Compound  Case  Theory  Remark  Relative energy vs. surface H [eV]
interstitial H atom beneath the Ru(101̄1) surface  H coverage 15.1 atoms/nm² (10 per cell), most weakly bound atom at its most stable subsurface site within 2.15 Å of the surface, the rest staying adsorbed  RPBE on rescaled rev-vdW-DF2 geometries  the same calculation in rev-vdW-DF2 missed its lab check on pure metals  0.79
ferromagnetic Ni(111) with subsurface interstitial H  H coverage 10.5 atoms/nm² (5 per cell), most weakly bound atom at its most stable site 2.15–4.3 Å below the surface, the rest staying adsorbed  r2SCAN+rVV10 on rescaled rev-vdW-DF2 geometries  the same calculation in rev-vdW-DF2 missed its lab check on pure metals  0.70